First-principles data

hexagonal Sc<sub>4</sub>Hf<sub>4</sub>Ni<sub>2</sub>Al<sub>9</sub> [P-6m2] by r2SCAN -> cell volume per atom 17.5 Å^3/atom
hexagonal LuIr<sub>3</sub>Be<sub>2</sub> [P6/mmm] by r2SCAN -> compression modulus 192 GPa
monoclinic Fe<sub>2</sub>Se<sub>3</sub> [C2/m] by r2SCAN -> ρ<sub>calc</sub> 4.45 g/cc, energy of cohesion 3.70 eV atom⁻¹
triclinic La<sub>2</sub>CrReO<sub>8</sub> [P-1] by r2SCAN -> cell volume per atom 12.8 Å^3/atom